DFT results

Task: estimate the r2SCAN meta-GGA result for a Ga atom (bonded to 5 O; 3.65 Å from the defect) at interstitial H (charge +1; as a hydroxyl; nearest metals Zn at 2.4 Å, In at 2.6 Å, In at 2.7 Å, In at 2.8 Å and In at 2.8 Å) in amorphous InGaZnO4 quenched at 3 K/ps (remark: such values missed their lab check; a learned potential made the glass).
Answer: nuclear quadrupole coupling constant C_Q of ⁷¹Ga 16.3 MHz and quadrupolar asymmetry 0.19